First-principles data

[r2SCAN meta-GGA] Ti10Si7 in P-31m, trigonal: incompressibility = 147 GPa
[r²SCAN+rVV10] Sr2IrSbN in P4/mmm, tetragonal: incompressibility = 72 GPa
[r2SCAN meta-GGA] SrScPt2Ga2 in P-3m1, trigonal: incompressibility = 87 GPa
[r2SCAN meta-GGA] BaCo2Al9 in P6/mmm, hexagonal: incompressibility = 89 GPa
[r2SCAN meta-GGA] LaPt5Ga2 in Immm, orthorhombic: incompressibility = 169 GPa
[r2SCAN meta-GGA] Ca2ScRuO6 in P2_1/c, monoclinic: incompressibility = 169 GPa
[r²SCAN+rVV10] RuSn6Bi2 in P-62m: incompressibility = 61 GPa
[r2SCAN meta-GGA] HfFe in Pm-3m: incompressibility = 157 GPa
[r2SCAN meta-GGA] Hf7SiO16 in P1, triclinic: incompressibility = 172 GPa
[r²SCAN+rVV10] Sr4N2IBr in R-3m: incompressibility = 50 GPa
[r2SCAN meta-GGA] FePt3 in I4/mmm, tetragonal: incompressibility = 243 GPa
[r2SCAN meta-GGA] Ba2Pt2Au in Immm, orthorhombic: incompressibility = 70 GPa
[r2SCAN meta-GGA] β-tellurium trioxide: incompressibility = 112 GPa
[r2SCAN meta-GGA] NaSbP2S6 in P21/c: incompressibility = 20 GPa
[r²SCAN+rVV10] CaLa2ScTe4 in P2/m: incompressibility = 57 GPa
[r2SCAN meta-GGA] Li2Ca2Si2O7 in P6_122, hexagonal: incompressibility = 90 GPa
[r2SCAN meta-GGA] HfZrTiRh in Imm2: incompressibility = 133 GPa
[r2SCAN meta-GGA] CaYIr2Ga in Imm2, orthorhombic: incompressibility = 117 GPa
[r²SCAN+rVV10] NbV2S6 in C2/m: incompressibility = 35 GPa
[r2SCAN meta-GGA] BaAlGe in P-6m2, hexagonal: incompressibility = 48 GPa
[r2SCAN meta-GGA] GaNbF6 in R-3, rhombohedral: incompressibility = 9 GPa
[r2SCAN meta-GGA] FeCo2CuN in P4/mmm, tetragonal: incompressibility = 200 GPa
[r²SCAN+U] perovskite YTiO3: incompressibility = 188 GPa [lab value: bulk modulus 163 GPa (GdFeO3-type perovskite, isothermal, from high-pressure compression)]
[r2SCAN meta-GGA] SrMnCuAs2 in I-4m2: incompressibility = 60 GPa